When AgF2 (Immm) is calculated with DFT (PBEsol), the average DOS within approximately ±0.2 eV of the Fermi level is 0.597 states/eV per atom and the mean magnitude of the group velocity on the Fermi surface is 1.925 10⁵ m/s.
When Ti2CoNiSi2 (R3m) ((0001) plane strained biaxially by +2%) is calculated with DFT (PBEsol) (remark: doubtful: the average over energy may be far from the value at the Fermi level itself, and can even change the other way), the average DOS within approximately ±0.2 eV of the Fermi level is 0.730 states/eV per atom.
We ran DFT-LDA on ScOs2 (Fd-3m) and found that its average DOS within approximately ±0.2 eV of the Fermi level is 0.973 states/eV per atom.
We ran BEEF-vdW on CuSnSb2 (I-42d) (P = 1.5 GPa) and found that its average DOS within approximately ±0.2 eV of the Fermi level is 0.546 states/eV per atom.
We ran LAK on ZrWCSi (R3m) and found that its average DOS within approximately ±0.2 eV of the Fermi level is 0.224 states/eV per atom and its mean magnitude of the group velocity on the Fermi surface is 3.314 10⁵ m/s.
When IrNi5 (P-62m) (P = 16 GPa) is calculated with DFT (PBEsol), the average DOS within approximately ±0.2 eV of the Fermi level is 1.589 states/eV per atom, the spin polarisation of the electronic states near the Fermi level is -45.46 % and the maximum local spin moment is 0.682 Bohr magnetons.
When Re3Cr2 (P4/mmm) is calculated with WC, the average DOS within approximately ±0.2 eV of the Fermi level is 1.165 states/eV per atom.
We ran DFT (PBEsol) on Sc4ZrN5 (I4/m) (+0.5% biaxial strain in the (100) plane) and found that its average DOS within approximately ±0.2 eV of the Fermi level is 0.143 states/eV per atom, its energy relative to the unstrained structure is 0.895 meV atom⁻¹ and its average in-plane normal stress (+ tensile, − compressive) is 2.536 GPa.
When MoW2Se3Te3 (P3m1) (at 4 GPa) is calculated with r2SCAN-L, the average DOS within approximately ±0.2 eV of the Fermi level is 0.355 states/eV per atom.
When ZrVNi2Si4 (P4mm) is calculated with DFT-LDA, the average DOS within approximately ±0.2 eV of the Fermi level is 0.763 states/eV per atom and the maximum local spin moment is 0.000 Bohr magnetons.
We ran DFT (PBEsol) on half-Heusler ErNiSb (F-43m) and found that its average DOS within approximately ±0.2 eV of the Fermi level is 2.609 states/eV per atom, its mean magnitude of the group velocity on the Fermi surface is 0.533 10⁵ m/s, its spin polarisation of the electronic states near the Fermi level is -92.55 %, its Voigt–Reuss–Hill shear modulus is 52.94 GPa, its E_VRH is 133.5 GPa and its stiffness matrix element C11 is 187.9 GPa.
When Mg4Sn3 (Immm) is calculated with DFT (PBEsol), the average DOS within approximately ±0.2 eV of the Fermi level is 0.402 states/eV per atom.
When LaZnAl2Ga (I4mm) (on the lattice of LaZnAl2Si) is calculated with DFT (PBEsol) (remark: doubtful), the average DOS within approximately ±0.2 eV of the Fermi level is 0.323 states/eV per atom.
We ran HSE06 hybrid DFT on FePt2Co (Pmmm) and found that its average DOS within approximately ±0.2 eV of the Fermi level is 0.302 states/eV per atom, its spin polarisation of the electronic states near the Fermi level is -39.93 % and its maximum local spin moment is 3.668 Bohr magnetons.
We ran r2SCAN+rVV10 on Al2B2N3As (P3m1) (on the lattice of Ga2B2N3As) and found that its average DOS within approximately ±0.2 eV of the Fermi level is 0.160 states/eV per atom.
We ran r2SCAN meta-GGA on MoAl2 (I4/mmm) (in the unit cell of CoAl2) and found that its average DOS within approximately ±0.2 eV of the Fermi level is 0.781 states/eV per atom and its mean magnitude of the group velocity on the Fermi surface is 3.473 10⁵ m/s.
When infinite-layer NdNiO2 is calculated with PBEsol+U+SOC, the average DOS within approximately ±0.2 eV of the Fermi level is 0.303 states/eV per atom and the maximum local spin moment is 2.840 Bohr magnetons.
We ran MVS on C49 ZrSi2 (ε_[100] = +1.5%, uniaxial) (remark: doubtful: the k-mesh, or the interpolation on it, may be too coarse) and found that its average DOS within approximately ±0.2 eV of the Fermi level is 0.232 states/eV per atom.
When NbNi7 (Fm-3m) is calculated with HSE06 hybrid DFT (remark: doubtful: the cells may be in different spin or electronic states, so their differences needn't come from the stated change), the average DOS within approximately ±0.2 eV of the Fermi level is 0.407 states/eV per atom, the spin polarisation of the electronic states near the Fermi level is -25.05 % and the maximum local spin moment is 1.329 Bohr magnetons.
When Hf5AlRh4 (P4/mmm) (P = 6 GPa) is calculated with BEEF-vdW, the average DOS within approximately ±0.2 eV of the Fermi level is 0.785 states/eV per atom.
We ran HSE06 hybrid DFT on KSnTa2O6 (Fm-3m) and found that its average DOS within approximately ±0.2 eV of the Fermi level is 0.216 states/eV per atom.
When Ni3P2 (P-4m2) (ε_[100] = +1%, uniaxial) is calculated with TM, the average DOS within approximately ±0.2 eV of the Fermi level is 0.758 states/eV per atom.
When TaPd6Al (P4/mmm) (ε_[001] = +1%, uniaxial) is calculated with r2SCAN meta-GGA, the average DOS within approximately ±0.2 eV of the Fermi level is 0.135 states/eV per atom, the energy relative to the unstrained structure is 0.857 meV atom⁻¹ and the stress along the uniaxial loading direction (positive for tension) is 1.885 GPa.
When CoN (F-43m) is calculated with WC, the average DOS within approximately ±0.2 eV of the Fermi level is 0.724 states/eV per atom and the mean magnitude of the group velocity on the Fermi surface is 4.959 10⁵ m/s.